| compound | system | theory | remark | harmonic wavenumber [cm-1] |
|---|---|---|---|---|
| (101) surface of α-cristobalite SiO2 with 4.9 Q³ silanols/nm² | band of the torsion of OH bonded to Hf (one mode per cell) at the reacting site before the step Hf-O-H* + Ti(OMe)4 → Hf-O-Ti(OMe)3* + MeOH (earlier: HfCl4 binds at O-H and loses Cl as HCl, then H2O replaces the grafted group's Cl with OH, releasing HCl (three times)), slab model with a cell area of 1.6 nm² | rev-vdW-DF2 | such values missed their lab check in r2SCAN+rVV10; less sure, as it couples to atoms that were held | 419 |